Al₁₂ScMg₁₆ (I-43m, #217) was studied in DFT-PBEsol, where its density of states within about 0.4 eV of the Fermi level equals 0.396 states/eV per atom. Zr₂HfCN₂ (P3m1, #156) was studied in DFT (r2SCAN), where its density of states within about 0.4 eV of the Fermi level equals 0.288 states/eV per atom.